Calculated properties

At the rev-vdW-DF2//r2SCAN+rVV10 level, 1,2,4-triazole adsorbed on bare Cu(111) (0.88 nm² cell) (remark: this method missed its lab check on desorption) shows an E_ads of the molecule (negative = bound) of -0.75 eV.
According to optB88-vdW//r2SCAN+rVV10, isopropoxodimethylaluminium adsorbed on a full inhibitor layer of (dimethylamino)trimethylsilane (bound by SiMe3(NMe2) + H* → SiC3H9* + C2H7N; 2.7 per nm²) on OH-terminated amorphous Al2O3 (7.2 OH nm⁻²) (surface cell area 1.11 nm²) (remark: not checked against measurements; one patch of a glass that a learned potential made; the slab has a lower form) has an E_ads of the molecule (negative = bound) of -1.37 eV.
According to HSE06-D3(BJ)//r2SCAN+rVV10, tricarbonyl(trimethylenemethane)ruthenium adsorbed on a full inhibitor layer of butylphosphonic acid (bound by BuPO3H2 + OH* → PC4H10O3* + H2O; 0.7 per nm²) on SiOCH, modeled as methylated amorphous SiO2 with 2.8 Si-CH3 and 1.4 OH per nm² (surface cell area 1.45 nm²) (remark: not checked against measurements; one patch of a glass that a learned potential made; the slab may have a lower form) has an E_ads of the molecule (negative = bound) of -0.66 eV.
At the rev-vdW-DF2//r2SCAN+rVV10 level, MoF6 adsorbed on a full inhibitor layer of bis(dimethylamino)dimethylsilane (bound by SiMe2(NMe2)2 → SiC4H12N* + C2H6N*; 1.3 per nm²), less one molecule per cell, on bare W(110) (1.48 nm² cell) (remark: not checked against measurements) shows an E_ads of the molecule (negative = bound) of -3.08 eV.